First-principles data

Task: estimate the DFT (LDA) result for Mg2La3YO8 (magnesium lanthanum yttrium oxide) [No. 38].
Answer: atomic volume 13 A^3/atom

Task: estimate the DFT-PBEsol result for FeRh2Se4 (iron rhodium selenide) [No. 2].
Answer: atomic volume 17 A^3/atom